DFT results

We ran r2SCAN+rVV10 on CH_S in free-standing monolayer 1T-ZrS2 (remark: not checked against measurements) and found that its formation energy when neutral (from graphite, H2 gas and α-S) is 4.02 eV. When interstitial Cu inside the layer in free-standing monolayer 2H-MoSe2 is calculated with r2SCAN+rVV10 (remark: the same atoms are lower as another defect; not checked against measurements), the formation energy when neutral (from fcc Cu) is 4.84 eV. We ran rev-vdW-DF2 on a vacancy of B beside O on N's site in free-standing monolayer h-BN (remark: not checked against measurements) and found that its formation energy when neutral (from O2 gas, α-B and N2 gas) is 5.32 eV. We ran r2SCAN+rVV10 on 2% biaxially compressed free-standing ML 2H-MoS2 containing one Ta_Mo defect (remark: not checked against measurements) and found that its formation energy when neutral (from bcc Ta and bcc Mo) is -0.12 eV. We ran HSE06 on 2% biaxially compressed free-standing ML 2H-WSe2 containing one P_Se defect (remark: depends on the cell's size; not checked against measurements) and found that its formation energy when neutral (from black P and solid Se) is 1.59 eV. When N adatom on a freestanding MoSi2N4 monolayer is calculated with HSE06 (remark: not checked against measurements), the formation energy when neutral (from N2 gas) is 4.92 eV. We ran r2SCAN+rVV10 on an adatom of Zn on free-standing monolayer 2H-WS2 (remark: not checked against measurements) and found that its formation energy when neutral (from hcp Zn) is 1.51 eV. When Pt_ad on free-standing monolayer PdSe2 (pentagonal) is calculated with rev-vdW-DF2 (remark: the same atoms are lower as another defect; depends on the cell's size; not checked against measurements), the formation energy when neutral (from fcc Pt) is 1.76 eV. We ran HSE06 on substitutional Al on the Sn site in a freestanding puckered SnS monolayer (remark: not checked against measurements) and found that its formation energy when neutral (from fcc Al and α-Sn) is -0.48 eV.